crystal, space group, theory, result
CaZn₂P, Cm, DFT-PBEsol, density 4.249 g/cm³; mean distance to the nearest neighbour 2.512 Å; lattice constant a 10.23 Å; lattice constant b 4.046 Å; lattice constant c 4.071 Å; β of the conventional cell 110.6 °
GaAlSe₃, R32, DFT-r2SCAN, density 5.272 g/cm³; mean distance to the nearest neighbour 2.528 Å; lattice constant a 6.453 Å; lattice constant c 17.48 Å; mean distance from the Se site to its 4 nearest neighbours 2.583 Å